{"compound": "Hf-Mn-Pd compound Hf3Mn2Pd", "space_group": "P4/mmm, tetragonal", "system": "(110) facet, 6.7 Å film", "method": "HSE06", "electronic DOS in a window of about ±0.2 eV centered on the Fermi energy [states/eV per atom]": 0.578, "spin polarization around the Fermi energy [%]": -25.31, "largest on-site spin moment [μ_B]": 3.738}
{"compound": "YGe2NbO6(010) slab", "space_group": "Amm2, orthorhombic", "system": "9.3 Å film", "method": "PBEsol", "E_vac − E_CBM [eV]": 3.5}
{"compound": "Rh2Cu5", "space_group": "C2/c", "system": "(100) surface, 11.4 Å film", "method": "LDA", "remark": "doubtful: it includes the strain energy of another functional's geometry", "specific surface energy [J m⁻²]": 2.5}
{"compound": "Mg4Mn3CdS4Te4", "space_group": "Cm, monoclinic", "method": "PBEsol", "largest on-site spin moment [μ_B]": 4.245, "energy relative to the composition-weighted average of MgCdSTe and MgMnSTe in their Pmc21 forms [meV per atom]": -2.95}